At the transition-state theory on r2SCAN+rVV10 level, the reaction H* + H* → H2(g) (recombinative desorption) at two top atoms that face each other across a trough (Ga-H and As-H) on otherwise bare GaAs(110) (1.35 nm² slab cell) (remark: this method missed its lab check on barriers) shows a log10 of the rate constant of crossing the barrier in s⁻¹ (400 °C) of 8.5, a log10 of the rate constant of crossing the barrier in s⁻¹ (550 °C) of 9.3 and a log10 of the rate constant of crossing the barrier in s⁻¹ (700 °C) of 9.9.